Simulation summary

- Zn₃Pb₄Se₇ (#160), pressurized to 4 GPa: DFT-PBEsol mean atomic volume 22.4 Å^3/atom
- Pt₇Zr₄Ge₆ (#229): DFT-r2SCAN mean atomic volume 16.9 Å^3/atom
- SnV₇ (#139): MACE-MPA-0 (machine-learned potential) mean atomic volume 14.3 Å^3/atom
- Ba2ScTaO6 (Pmm2): MS2 mean atomic volume 14.1 Å^3/atom